crystal, space group, case, theory, remark, result
BiPb₂ScO₆, P2₁/c, "(010) face, 11.7 Å film", DFT-PBEsol, -, computed smallest direct gap 0.869 eV
ZnLa₂BaO₅, I4/mcm, "Sr substituting for Ba, 1 in 4", DFT-PBEsol, -, substitution energy 0.25 eV
VGeO₄, I4₁md, -, DFT (LDA), doubtful: it includes the strain energy of another functional's geometry, energy of mixing from GeO2 and VO2 in the P42/mnm structure 48.78 meV/atom
MnSn₂Te₄, C2/m, "(100) face, 6.8 Å film", PBEsol+DMFT, -, largest lasting moment of a d shell in the paramagnet 3.708 μB; largest instantaneous moment of a d shell 3.835 μB